{"compound": "amorphous In-Ga-Zn oxide (In:Ga:Zn = 2:3:1)", "system": "O atom (bonded to 1 In and 3 Ga at 1.86 to 2.31 Å), defect-free, quenched sample 8", "method": "LAK on r2SCAN geometries", "remark": "such values missed their lab check; a learned potential made the glass", "¹⁷O NMR quadrupolar coupling parameter C_Q [MHz]": 3.11}
{"compound": "rearranged form of amorphous HfO2 with F", "system": "recoil ejection of F from the surface, kick along the outward normal to the F atom, which has 2 F-Hf bonds to the surface and lies 1.66 Å below the highest atom, 1.19 nm² cell at 0 K", "method": "r2SCAN molecular dynamics", "remark": "not checked against measurements; the fragment may still share charge with the slab where its flight was stopped; a learned potential made the glass; from the kinematics of one elastic head-on hit from behind, so not a sputtering threshold", "lowest helium ion kinetic energy that can impart the threshold recoil [eV]": 17.1, "lowest neon ion kinetic energy that can impart the threshold recoil [eV]": 9.87, "lowest argon ion kinetic energy that can impart the threshold recoil [eV]": 11.3, "lowest krypton ion kinetic energy that can impart the threshold recoil [eV]": 16.4, "lowest xenon ion kinetic energy that can impart the threshold recoil [eV]": 22.3, "electron energy at which the maximum energy transfer T_max equals the threshold recoil energy [keV]": 79.2}
{"compound": "heterostructure of monolayer SnS2 on polar monolayer CuGaP2Se6", "system": "√3×√3 SnS2 on the Cu side of the 1×1 polar layer, rotated 30°, polar layer strained to match and polarized toward the interface", "method": "r2SCAN+rVV10", "remark": "not checked against measurements", "valence band top relative to E_vac on the upper side, at the folded-zone Γ point of the supercell [eV]": -5.786, "layer-resolved VBM weight (layer 1, numbered bottom to top) [%]": 100, "layer-resolved VBM weight (layer 2, numbered bottom to top) [%]": 0.00, "CBM vs. the upper vacuum level, at the folded-zone M point of the supercell [eV]": -5.140, "layer 1 contribution to the CBM (layers counted from the bottom) [%]": 5, "layer 2 contribution to the CBM (layers counted from the bottom) [%]": 95}
{"compound": "polar o-ZrO2 co-doped on the cation sublattice with Mg (6.25%) and Mo (6.25%)", "system": "stress-free, one Zr28Mg2Mo2O64 SQS, most favourable unconstrained ferroelectric reversal path identified in a cell of 32 f.u.", "method": "r²SCAN", "remark": "not checked against measurements; the saddle is unconfirmed", "ferroelectric switching barrier [meV per formula unit]": 10.3}
{"compound": "Ga-site-doped GaSb (F-43m) with 5.5×10²⁰ Be atoms per cm³ (3.12% of that sublattice)", "system": "periodically arranged neutral impurities, cell dimensions from r2SCAN+rVV10 for the undoped crystal, no spin-orbit interaction", "method": "r²SCAN", "remark": "the same calculation in HSE06 missed its lab check", "BM shift (undoped host, RBA, same hole density p) [eV]": 0.487, "optical mass m_opt of the pristine host in the rigid-band approximation (RBA) at equivalent hole doping [mₑ]": 0.320, "unscreened ħω_p (undoped host, rigid bands, same hole concentration) [eV]": 1.54}
{"compound": "first transition state in the aqueous cleavage of the Si-O bond of SiF-O at a corner of the cube Si8O12, whose other corners bear H (a cluster model of SiO2) by H3PO4", "system": "3 further explicit waters, etchant at 1 mol/L, associative path; at this point: Si-O forms", "method": "B3LYP-D4/C-PCM", "internuclear distance of the scissile Si–O bond to the leaving group [Å]": 1.627, "incipient Si–O bond length [Å]": 2.195, "angle between the forming bond and the leaving-group bond [degrees]": 84}
{"compound": "H loss from SiH2Cl2* to give SiHCl2* and H* on the Si-terminated (110) facet of Mo3Si already carrying 17.0 O adatoms per nm²", "system": "surface cell area 1.35 nm²", "method": "harmonic transition-state theory on optB88-vdW//rev-vdW-DF2", "remark": "the same calculation in rev-vdW-DF2 missed its lab check on clean surfaces' barriers; the layer has a lower arrangement that the search missed; the barrier may be too high, as the path starts above the reactants' lowest state; the surface itself rearranges; counts from the reactant's rearranged layer; the top may be too high, as its layer is in a higher form than the reactant's; the search may have missed a lower arrangement of the layer; may include a further rebuilding of the surface", "log10(sr) at 300 °C, with sr the reactive sticking coefficient without blocking by the layer": -56.6}
{"compound": "α-cristobalite SiO2(101) surface with 2.4 OSi(CH3)3 and 2.4 OH groups per nm²", "system": "Ti atom (bonded to 4 F, and to O of the surface) of intact adsorbed TiF4, surface coverage 0.61 nm⁻²", "method": "HSE06 ΔSCF on r2SCAN+rVV10 geometries", "remark": "not checked against measurements; one of several forms of this termination; less sure, as electrons probably drifted into a level that the hole pulls down; less sure for a transition metal in a compound", "Ti 2p3/2 BE shift from Ti with 4 bonded F neighbors in TiF4 vapor [eV]": -2.44}